Within ωB97M-V//r2SCAN+rVV10, the etch step (*Si)GeH2(OH) + HF(g) → *SiH + GeH2F(OH)(g) (HF breaking the last Ge-Si back bond) on Si(111) with one H on each top Si atom (1.15 nm² slab cell) (remark: not checked against measurements) is found to have an initial-state adsorption energy E_ads (negative values indicate binding) of -0.52 eV, an E_rxn, isolated reactants to isolated products of -0.27 eV, a reaction energy from the separated reactants to the adsorbed products, before desorption of -0.50 eV and a desorption energy (E_des) of the gas-phase product of 0.23 eV.

The etch step (*NH)2(*O)SiF + H2O(g) → (*NH)(*O)SiF(OH) + *NH2 (H2O breaking the Si-N back bond; NH in place of two of the site's O neighbours) on hydroxylated (101) surface of α-cristobalite SiO2 with 4.9 single silanol groups nm⁻² (1.63 nm² slab cell) was studied in HSE06-D3(BJ)//r2SCAN+rVV10 (remark: not checked against measurements), where its initial-state adsorption energy E_ads (negative values indicate binding) equals -0.64 eV and its energy of the product relative to the separated reactants equals -0.01 eV.

The reaction BH3(g) → BH2* + H* (dissociative adsorption; BH2 goes to the Ge atom and H to the Si atom) at neighbouring atoms of two dimers in one row (bare Si and bare Ge) on clean Si(001)-2×1 (2.36 nm² cell) was studied in rev-vdW-DF2//r2SCAN+rVV10 (remark: not checked against measurements), where its binding energy before reaction (negative if bound) equals -1.95 eV and its E(product) − E(separated reactants) equals -1.18 eV.